Computed values

Within HSE, an O vacancy with added F near the interface of amorphous La2O3 on amorphous HfO2 (0.5 Å into the amorphous HfO2 from interface 1) (remark: one site in one model) is found to have a net spin moment, q = +1 of 0.00 μ_B, a nearest-neighbour distance of the F atom (F–Hf), q = +1 of 2.164 Å and an intrinsic atomic orbital (IAO) partial charge of F in charge state +1 of -0.46 e.
Within optB86b-vdW, a bilayer of α-In2Se3-type Al2Se3 (fourfold side down) in AbBcA CaAbC stacking (sites lettered from the bottom, anions in capitals) (remark: not checked against measurements; rough, as the gap is nearly or fully closed) is found to have an absolute VBM position (referenced to the vacuum above) of -6.593 eV and a conduction band minimum relative to the top vacuum level of -6.511 eV.
Within r²SCAN, Ga on Al's site next to interstitial H in alpha-Al2O3 (R-3c) (net spin 0 μB at charge -1 and 1 μB at charge -2) (remark: such energies were too low in their lab check) is found to have a vertical photoionization energy for electron emission from charge state -2 of 1.79 eV and a vertical transition energy for radiative hole capture, initial charge state -2 of 5.36 eV.
Within PBE0-D3(BJ)/SMD//B3LYP-D4, cleavage of the Si–O bond in Si(CH₃)(OH)₂-OSiH₃, a molecular model of low-k organosilicate glass, by the HF₂⁻ ion in water (2 further explicit waters, etchant at 1 mol/L, associative path) (remark: this method missed its lab check) is found to have an activation free energy at 25 °C (largest rise from the reactants or any earlier minimum) of 59.9 kJ/mol and a decadic logarithm of the Eyring–Polanyi rate per bond in s⁻¹ at 25 °C with etchant at 1 mol dm⁻³ of 2.3.
Y on Hf's site next to interstitial H in HfZrO4 (Pc) (polar orthorhombic phase, Hf and Zr in alternate (001) planes, charge +1, spin 1/2, about C1 symmetry, nucleus: Y with 8 O at 2.14 to 3.06 Å and 1 H at 2.74 Å, part of the defect, 2.38 Å from the atom with the most spin) was studied in PBEsol on HSE06 geometries, where its Voronoi atomic spin population ρ equals -0.001 electrons.
Within optB86b-vdW on r²SCAN geometries, In on N's site in TaN (P-62m) (rich limits set by the pure elements or spontaneous vacancies, ignoring other compounds) (remark: not checked against measurements; may not be converged with the cell's size) is found to have a solution energy of In under Ta-rich conditions, relative to bulk In of 9.01 eV and a solution energy of In under N-rich conditions, relative to bulk In of 11.69 eV.
Within LAK on r²SCAN geometries, an In atom (bonded to 5 O at 2.05 to 2.31 Å) in In-Zn-O in the amorphous phase (In:Zn at. ratio 2:1) (defect-free, quenched sample 8) (remark: such values missed their lab check, which had only other elements; a learned potential made the glass) is found to have a ¹¹⁵In quadrupolar coupling constant C_Q of 239 MHz.
An O atom (bonded to 1 In, 1 Ga and 1 Zn; 2.91 Å from the defect) at an O vacancy holding two H (charge +2; as one H on metal and a hydroxyl; the missing O was bonded to 2 Ga and 1 Zn; nearest metals Ga at 1.8 Å, Ga at 1.9 Å, Zn at 2.6 Å, Zn at 3.2 Å and Ga at 3.4 Å) in amorphous indium gallium zinc oxide with an atomic ratio of In:Ga:Zn = 1:3:6 was studied in r²SCAN (remark: such values missed their lab check; a learned potential made the glass), where its C_Q (e²qQ/h) of ¹⁷O equals 4.98 MHz and its quadrupolar asymmetry parameter η_Q equals 0.35.
Within HSE, a S–S defect pair (SO–SO) in monoclinic Ga₂O₃ (charge +1, spin 1/2, on the O site with 3 Ga at a mean 1.91 Å and the O site with 3 Ga at a mean 1.91 Å, about Ci symmetry, nucleus: Ga with 5 O at 1.91 to 2.12 Å and 1 S at 2.31 Å, 2.31 Å from the atom with the most spin, mean of 2 alike) (remark: this charge is never the stable one; the isotropic part lacks core polarization) is found to have a smallest-magnitude principal value of the ⁶⁹Ga hyperfine tensor of -30.8 MHz, an intermediate-magnitude principal value of the ⁶⁹Ga hyperfine tensor of -32.7 MHz and a ⁶⁹Ga A-tensor eigenvalue of largest magnitude of -34.5 MHz.
Within PBEsol on HSE06 geometries, a S–H defect pair (S_Si–Hᵢ) in Si (charge 0, spin 1/2, about C3v symmetry, nucleus: Si with 1 S at 2.33 Å and 3 Si at 2.34 to 2.35 Å, with the most spin, mean of 3 alike) (remark: the cell is far too small for this state) is found to have a Voronoi atomic spin population ρ of 0.067 electrons.
Within DD-PBE0, self-trapped holes (a peroxide at charge +2) in amorphous InGaZnO4 (cooled at 270 K/ps) (on atoms within a few Å of an O site at the top of the valence band, originally bonded to Zn at 1.94 Å, Zn at 1.99 Å, Zn at 2.00 Å, In at 2.22 Å, Fermi level at the conduction band minimum, against the perfect film) (remark: a learned potential made the glass; not checked against measurements, and a related check on crystals missed; a single hole may be bound too weakly; one site in one model; includes a lasting rearrangement of the glass) is found to have a charged-state formation energy (q = +1) of 1.97 eV.
Within r²SCAN, a Si dangling bond (backed by two N and one O) with added NH2 near the interface of Si4O5N2 on Si(001) (4.1 Å into the amorphous Si4O5N2 from interface 1) (remark: one site in one model; the passivant also bonds to other atoms; this method missed its lab check) is found to have a r(N-H) at charge 0 of 1.015 Å, a harmonic N–H stretching wavenumber in charge state 0 of 3501 cm⁻¹, an anharmonic N–H stretching frequency, charge state 0 of 3353 cm⁻¹, a harmonic N-D bond-stretching wavenumber, charge state q = 0 of 2558 cm⁻¹ and a N-D local vibrational mode (LVM) frequency with anharmonic correction, charge state 0 of 2479 cm⁻¹.
2H-MoS2 (P63/mmc) with Ru on 4.17% of the Mo sites (7.7×10²⁰ cm⁻³) (bulk layered crystal, periodic array of neutral dopants, at the undoped r2SCAN+rVV10 lattice, site symmetry mm2, no spin-orbit coupling) was studied in TASK on r²SCAN+rVV10 geometries (remark: not checked against measurements; another form is close in energy, and other methods may prefer it), where its energy of the conduction valley at K relative to the valley between Γ and K (undoped host) equals -0.071 eV and its change on doping in the energy of the conduction valley at K relative to the valley between Γ and K equals -0.100 eV.
c-[C(CHCH₃)CHCHCHCH] adsorbed on NiAl(100) with Al termination was studied in r²SCAN+rVV10//rev-vdW-DF2 (remark: the same calculation in rev-vdW-DF2 missed its lab check on binding energies), where its free energy of adsorption with harmonic vibrational contributions at 200 °C and 10 Pa equals -2.24 eV, its free energy of adsorption with harmonic vibrational contributions at 300 °C and 10 Pa equals -1.95 eV and its free energy of adsorption with harmonic vibrational contributions at 400 °C and 10 Pa equals -1.65 eV.
Within TASK on r²SCAN geometries, GaSb (F-43m) at a substitutional Sn doping level of 2.7×10²⁰ cm⁻³ (Ga-site dopant fraction x = 1.56%) (periodic array of neutral dopants, at the undoped r2SCAN+rVV10 lattice, no spin-orbit coupling) (remark: not checked against measurements; the sampled k-points may miss some valleys) is found to have a Fermi energy E_F above the conduction-band minimum (CBM) of 0.445 eV.
Within r²SCAN-D4/SMD//B3LYP-D4, H₃PO₄ attack on cluster-modeled low-k organosilicate (Si(OSiH₃)₂(CH₃)-OSiH₃) in water with Si-O bond rupture (3 further explicit waters, etchant at 1 mol/L, associative path) (remark: this method missed its lab check) is found to have a decadic logarithm of the Eyring–Polanyi rate per bond in s⁻¹ at 25 °C with etchant at 1 mol dm⁻³ of -1.8.